DFT results

HISS predicts that a vacancy on the C site near the SiO2-on-4H-SiC(1-100) interface (1.2 Å inside the 4H-SiC as measured from interface 2, site with 4 bonds to Si) (remark: one site in one model; not converged with the cell's size; the same calculation in HSE06 missed its lab check) has a transition level above valence band of 4H-SiC (+2/0) of 1.59 eV.